Computed values

compound	case	method	remark	log10 uptake rate ratio (H-terminated Si/SiOCH) at 150 °C	log10 uptake rate ratio (H-terminated Si/SiOCH) at 250 °C	log10 uptake rate ratio (H-terminated Si/SiOCH) at 350 °C
Si(100)-(2×1), with one H on each dimer atom versus methylated amorphous SiO2 (a model of SiOCH), with 2.8 Si-CH3 and 1.4 OH per nm²	initial uptake of bis(ethylcyclopentadienyl)ruthenium after the inhibitor butylphosphonic acid (100 Pa; a full layer wherever it stays), precursor at 10 Pa	transition-state theory on optB88-vdW//r²SCAN+rVV10 (no better than guessing on published processes)	r2SCAN+rVV10 missed its lab check on sticking probabilities; first steps on ideal surfaces, not a film's selectivity; one patch of a glass that a learned potential made; the slab may have a lower form; this approach missed its lab check on selectivity	-53.3	-43.8	-37.1